Computed values

orthorhombic NbW2VC4 (#65)
functional: DFT-PBEsol
remark: without LO-TO splitting
top zone-centre optical mode: 735 cm^-1

trigonal MoTiS2Te2 (#156)
functional: rVV10
remark: without LO-TO splitting
top zone-centre optical mode: 374 cm^-1

monoclinic ordered Mg0.25Zn0.75Se (#6)
functional: r2SCAN+D3(BJ)-ATM
remark: without LO-TO splitting
top zone-centre optical mode: 309 cm^-1

monoclinic ordered GaP0.6As0.4 (#8), at 1 gigapascals
functional: DFT-r2SCAN
remark: without LO-TO splitting
top zone-centre optical mode: 379 cm^-1

TiNbFe (Imma)
functional: DFT-PBEsol
remark: without LO-TO splitting
top zone-centre optical mode: 355 cm^-1

orthorhombic B4P3Sb (#38)
functional: DFT-r2SCAN
remark: without LO-TO splitting
top zone-centre optical mode: 785 cm^-1

scheelite HfGeO4, uniaxial [100] strain of -1.2%
functional: DFT-PBEsol
remark: without LO-TO splitting
top zone-centre optical mode: 778 cm^-1

tetragonal ordered InP0.25As0.25Sb0.5 (#82)
functional: DFT-r2SCAN
remark: without LO-TO splitting
top zone-centre optical mode: 300 cm^-1

cubic InNiRuSc (#216)
functional: DFT (LDA)
remark: without LO-TO splitting
top zone-centre optical mode: 241 cm^-1

Ca2Y2AgAuSe2Te4 (Amm2)
functional: DFT-r2SCAN
remark: without LO-TO splitting
top zone-centre optical mode: 179 cm^-1

rhombohedral Al6GaAs7 (#160)
functional: DFT-r2SCAN
remark: without LO-TO splitting
top zone-centre optical mode: 394 cm^-1

tetragonal AuRb2F5 (#123)
functional: DFT-PBEsol
remark: without LO-TO splitting
top zone-centre optical mode: 556 cm^-1

trigonal Rh9TiZr2 (#164)
functional: DFT-r2SCAN
remark: without LO-TO splitting
top zone-centre optical mode: 238 cm^-1

cubic AlCu2Ir (#216)
functional: DFT (LDA)
remark: without LO-TO splitting
top zone-centre optical mode: 318 cm^-1

L12 Pd3Ti (#221)
functional: WC
remark: without LO-TO splitting
top zone-centre optical mode: 229 cm^-1

MgWRh2 (P4/mmm), +1.5% biaxial strain in the (100) plane
functional: DFT-PBEsol
remark: without LO-TO splitting
top zone-centre optical mode: 272 cm^-1